{"formula": "TiZrNTe2", "sg": "R3m", "case": "sheet, 3 layers", "xc": "LDA", "density of states within about 0.2 eV of the Fermi level [states/eV per atom]": 0.405}
{"formula": "metallic silver", "case": "(0001) film, about 14 Å thick, with Ti for the outermost Ag", "xc": "PBE", "density of states within about 0.2 eV of the Fermi level [states/eV per atom]": 0.882, "spin polarisation near the Fermi level [%]": 13.02, "largest spin moment on one atom [μB]": 0.479}
{"formula": "SrCu4As2", "sg": "R-3m", "case": "(10-10) face, 4.9 Å film", "xc": "LDA", "density of states within about 0.2 eV of the Fermi level [states/eV per atom]": 0.576}
{"formula": "elemental bismuth", "case": "(11-20) film, about 9 Å thick, with Ge for the outermost Bi", "xc": "PBEsol", "density of states within about 0.2 eV of the Fermi level [states/eV per atom]": 0.390}
{"formula": "2H-tantalum disulphide", "xc": "optB86b-vdW", "density of states within about 0.2 eV of the Fermi level [states/eV per atom]": 0.750}
{"formula": "hexagonal diplatinum silicide", "case": "(10-10) face, 16.9 Å film", "xc": "vdW-DF2", "density of states within about 0.2 eV of the Fermi level [states/eV per atom]": 0.233}
{"formula": "CaMg", "sg": "R-3m", "case": "(11-20) face, 3.7 Å film", "xc": "PBE", "density of states within about 0.2 eV of the Fermi level [states/eV per atom]": 1.157}
{"formula": "Ru2GeSi", "sg": "P4/mmm", "case": "(110) face, 8.3 Å film", "xc": "PBEsol", "density of states within about 0.2 eV of the Fermi level [states/eV per atom]": 0.468}
{"formula": "orthorhombic dinickel silicide", "case": "(100) face, 9.8 Å film", "xc": "PBE", "density of states within about 0.2 eV of the Fermi level [states/eV per atom]": 0.487}
{"formula": "FeNiB2", "sg": "Pmn2_1", "case": "(100) face, 4.6 Å film", "xc": "PBEsol", "remark": "doubtful", "density of states within about 0.2 eV of the Fermi level [states/eV per atom]": 0.465}
{"formula": "InSn", "sg": "C2/m", "case": "(010) face, 8.5 Å film", "xc": "PBE", "density of states within about 0.2 eV of the Fermi level [states/eV per atom]": 0.615}
{"formula": "Hf2GaSi", "sg": "Pmn21", "case": "(100) surface, 7.4 Å film", "xc": "r2SCAN", "density of states within about 0.2 eV of the Fermi level [states/eV per atom]": 0.537}
{"formula": "W3MoSi8", "sg": "Immm", "case": "(010) face, 7.9 Å film", "xc": "PBE", "density of states within about 0.2 eV of the Fermi level [states/eV per atom]": 0.551}
{"formula": "NaCl-type cadmium(II) selenide", "case": "(110) face, 9.9 Å film", "xc": "r2SCAN", "density of states within about 0.2 eV of the Fermi level [states/eV per atom]": 0.132}
{"formula": "AuAlGa", "sg": "F-43m", "case": "(110) face, 10.6 Å film", "xc": "PBEsol+D3(BJ)", "density of states within about 0.2 eV of the Fermi level [states/eV per atom]": 0.340}
{"formula": "WMoSi4", "sg": "C2/m", "case": "(100) face, 7.8 Å film", "xc": "LDA", "density of states within about 0.2 eV of the Fermi level [states/eV per atom]": 0.561}
{"formula": "Ti2CN", "sg": "Pmmn", "xc": "r2SCAN", "density of states within about 0.2 eV of the Fermi level [states/eV per atom]": 0.276}
{"formula": "TiW4", "sg": "R-3m", "xc": "PBEsol", "density of states within about 0.2 eV of the Fermi level [states/eV per atom]": 0.456}
{"formula": "NbMo", "sg": "Cmmm", "case": "(010) face, 6.9 Å film", "xc": "AM05", "density of states within about 0.2 eV of the Fermi level [states/eV per atom]": 1.130}
{"formula": "MoGeSi", "sg": "Cmcm", "xc": "optB88-vdW", "remark": "doubtful", "density of states within about 0.2 eV of the Fermi level [states/eV per atom]": 0.142}
{"formula": "half-Heusler MgNiBi", "sg": "F-43m", "case": "(110) face, 6.7 Å film", "xc": "PBE", "density of states within about 0.2 eV of the Fermi level [states/eV per atom]": 0.710}
{"formula": "ZrTiGe2", "sg": "P-6m2", "case": "(11-20) face, 5.9 Å film", "xc": "LDA", "density of states within about 0.2 eV of the Fermi level [states/eV per atom]": 0.712}
{"formula": "TaNbC2", "sg": "P-6m2", "case": "(11-20) face, 4.5 Å film", "xc": "r2SCAN", "density of states within about 0.2 eV of the Fermi level [states/eV per atom]": 0.539}
{"formula": "iron palladium", "sg": "R-3m", "case": "(10-10) face, 4.6 Å film", "xc": "PBEsol", "density of states within about 0.2 eV of the Fermi level [states/eV per atom]": 0.774, "spin polarisation near the Fermi level [%]": -57.73, "largest spin moment on one atom [μB]": 2.934}